Calculated properties

gas-phase reaction LaCp2(NCO) → LaCp2 + NCO
functional: a collision-limit estimate on PBE0-D3(BJ)
remark: not checked against measurements
log10 of the upper-bound first-order rate constant (s⁻¹) in the high-pressure limit at 200 °C: -37.0
log10 of the upper-bound first-order rate constant (s⁻¹) in the high-pressure limit at 300 °C: -27.3
log10 of the upper-bound first-order rate constant (s⁻¹) in the high-pressure limit at 400 °C: -20.5

gas-phase reaction Cu(iPrCp) → Cu + iPrCp
functional: a collision-limit estimate on CCSD(T)//PBE0-D3(BJ)
remark: not checked against measurements; the program warned about an electronic state
log10 of the upper-bound first-order rate constant (s⁻¹) in the high-pressure limit at 200 °C: -10.8
log10 of the upper-bound first-order rate constant (s⁻¹) in the high-pressure limit at 300 °C: -6.0
log10 of the upper-bound first-order rate constant (s⁻¹) in the high-pressure limit at 400 °C: -2.6

gas-phase reaction SiH3Ph → SiH3 + Ph
functional: a collision-limit estimate on ωB97M-V//PBE0-D3(BJ)
remark: not checked against measurements
log10 of the upper-bound first-order rate constant (s⁻¹) in the high-pressure limit at 200 °C: -27.2
log10 of the upper-bound first-order rate constant (s⁻¹) in the high-pressure limit at 300 °C: -19.3
log10 of the upper-bound first-order rate constant (s⁻¹) in the high-pressure limit at 400 °C: -13.7

gas-phase reaction Lu(OMe)3 → Lu(OMe)2 + OMe
functional: a collision-limit estimate on PBE0-D3(BJ)
remark: not checked against measurements
log10 of the upper-bound first-order rate constant (s⁻¹) in the high-pressure limit at 200 °C: -27.6
log10 of the upper-bound first-order rate constant (s⁻¹) in the high-pressure limit at 300 °C: -19.5
log10 of the upper-bound first-order rate constant (s⁻¹) in the high-pressure limit at 400 °C: -13.8